{"compound": "PbAl2B2O7", "space_group": "R32", "method": "GGA-PBEsol", "hole effective mass mh* harmonically averaged over directions [m₀]": 2.991}
{"compound": "Bi₂SnInCu₂Pd₂", "space_group": "P3m1, No. 156", "system": "+3.38% shear, axes [11̄00] and [0001]", "method": "WC", "calculated E_gap [eV]": 0.0}
{"compound": "SnO₂", "space_group": "P4₂/mnm, No. 136", "system": "at the lattice parameters of TiO₂", "method": "LDA", "lowest zone-center optical phonon frequency (negative if imaginary) [cm⁻¹]": -188.7, "mean electronic dielectric constant ε∞": 3.752, "mean long-wavelength refractive index": 1.937, "linear birefringence (e-ray index minus o-ray index)": 0.049, "experiment": "unstrained SnO2 (cassiterite (rutile), P42/mnm): size of the birefringence 0.097 (at 589 nm); unstrained SnO2 (rutile, P42/mnm): electronic permittivity 3.92 (low temperature); unstrained SnO2 (tetragonal, P42/mnm): refractive index 1.997 (293 K)"}
{"compound": "IrTiO₄", "space_group": "Cmmm, No. 65", "system": "ε = +2% along [001], all other strain components zero", "method": "MACE-MPA-0 (machine-learned potential)", "lowest zone-center optical phonon frequency (negative if imaginary) [cm⁻¹]": -197.9}
{"compound": "Pb₄Ge₅C", "space_group": "R3m, No. 160", "system": "at the lattice parameters of Sn₄Ge₅C", "method": "GGA-PBE", "mean density of states in a window of roughly ±0.2 eV centred on EF [states/eV per atom]": 0.262}
{"compound": "SnGe₂C₃", "space_group": "Cm, No. 8", "method": "GGA-PBEsol", "theoretical density [g/cc]": 6.292, "average nearest-neighbour interatomic distance [Å]": 2.002, "lattice constant a [Å]": 5.787, "b [Å]": 10.03, "c-axis length [Å]": 5.788, "conventional unit-cell parameter β [deg]": 109.4}
{"compound": "Al₄Ni₂PtRu", "space_group": "R3̄m, No. 166", "method": "LDA", "remark": "doubtful: it includes the strain energy of another functional's geometry", "formation energy from the elements [eV atom⁻¹]": -0.7}
{"compound": "SnSi₃CGe₃", "space_group": "Cm, No. 8", "system": "+1.5% [010] uniaxial strain", "method": "GFN1-xTB (tight binding)", "volume [Å³/atom]": 20}
{"compound": "SnInAg", "space_group": "P3m1, No. 156", "method": "SevenNet-l3i5 (machine-learned potential)", "remark": "doubtful: it relaxed to a cell whose proportions differ from the given one's by over 8%", "volume [Å³/atom]": 24}
{"compound": "10H-ZnS", "system": "ε = +3% along [112̄0], all other strain components zero", "method": "GGA-PBEsol", "average nearest-neighbour interatomic distance [Å]": 2.335, "distance from sulfur to the closest atom in its first coordination shell [Å]": 2.334, "d_max from S to its first coordination shell [Å]": 2.350}
{"compound": "Hf₂SrBaO₆", "space_group": "P4/mmm, No. 123", "method": "GGA-PBEsol", "formation energy from the elements [eV atom⁻¹]": -3.5}
{"compound": "cubic ZrBaO₃", "space_group": "Pm3̄m, No. 221", "system": "-1.6% [110] uniaxial strain", "method": "GGA-PBE", "remark": "doubtful", "hole effective mass mh* harmonically averaged over directions [m₀]": 1.248}
{"compound": "Ti₂ZrHfO₈", "space_group": "Pm, No. 6", "method": "SCAN", "remark": "doubtful", "hole effective mass mh* harmonically averaged over directions [m₀]": 1.847}
{"compound": "CrWTa₂N₂", "space_group": "P4mm, No. 99", "method": "PET-OMat-S (machine-learned potential)", "Voigt–Reuss–Hill shear modulus [GPa]": 160.6, "VRH-averaged elastic modulus E [GPa]": 410.6, "C11 [GPa]": 527.1, "C12 [GPa]": 266.5, "C13 [GPa]": 175.0, "C33 [GPa]": 502.8}
{"compound": "Ta₃SbO₁₀", "space_group": "Pm, No. 6", "system": "+1.5% [010] uniaxial strain", "method": "GGA-PBE", "lattice constant a [Å]": 3.876, "b [Å]": 3.935, "c-axis length [Å]": 13.15, "theoretical density [g/cc]": 6.829, "average nearest-neighbour interatomic distance [Å]": 1.954, "distance from antimony to the closest atom in its first coordination shell [Å]": 1.948}
{"compound": "NiPdSi₂", "space_group": "Pmn2₁, No. 31", "system": "+1% equibiaxial strain in (100)", "method": "SCAN", "mean density of states in a window of roughly ±0.2 eV centred on EF [states/eV per atom]": 0.267}